Computed values

hafnium zirconium tantalum selenide HfZr2TaSe8 [P2/m] | DFT-r2SCAN | D(E) averaged from about 0.4 eV below to about 0.4 eV above E_F 0.290 states/eV per atom
ruthenium nitride RuN2 [Pnnm] | DFT (LDA) | D(E) averaged from about 0.4 eV below to about 0.4 eV above E_F 0.544 states/eV per atom
La-Pd-Zn compound La4PdZn [P4/mcc], In dopant on a Pd site, 1-in-4 replacement | EV93 | D(E) averaged from about 0.4 eV below to about 0.4 eV above E_F 1.337 states/eV per atom
ScHfN2 [P63/mmc], C substituting for N, 1 in 16 | DFT-PBEsol | D(E) averaged from about 0.4 eV below to about 0.4 eV above E_F 0.247 states/eV per atom